Simulation summary

We ran DFT (r2SCAN) on an O atom (bonded to 1 In, 1 Ga and 1 Zn; 2.64 Å from the defect) at an O vacancy holding one H (charge +1; as H on metal; the missing O was bonded to 2 In, 1 Ga and 1 Zn; nearest metals Ga at 1.8 Å, In at 2.2 Å, In at 2.3 Å, Zn at 2.4 Å and In at 3.6 Å) in amorphous InGaZnO<sub>4</sub> quenched at 270 K/ps (remark: such values missed their lab check; a learned potential made the glass) and found that its quadrupole coupling C_Q of ¹⁷O is 4.90 MHz and its field-gradient asymmetry η is 0.35.